Calculated properties

r2SCAN gives orthorhombic Hf6NbIr5 [Cmmm] a free-carrier plasma frequency of 4.34 eV, a √⟨v_F²⟩ of 5.17 ×10⁵ m/s, a product of electrical resistivity ρ and carrier mean free path λ of 14.0 ×10⁻¹⁶ Ω m², a plasma frequency along the direction where it is lowest of 4.00 eV, a largest principal plasma frequency of 4.88 eV and a ρλ along the most favorable axis of 11.5 ×10⁻¹⁶ Ω m².

r2SCAN predicts that rhombohedral Sc3PuS4 [R-3m] has a free-carrier plasma frequency of 3.80 eV, a √⟨v_F²⟩ of 3.74 ×10⁵ m/s, a product of electrical resistivity ρ and carrier mean free path λ of 17.0 ×10⁻¹⁶ Ω m², a plasma frequency along the direction where it is lowest of 2.39 eV, a largest principal plasma frequency of 4.34 eV and a ρλ along the most favorable axis of 13.0 ×10⁻¹⁶ Ω m².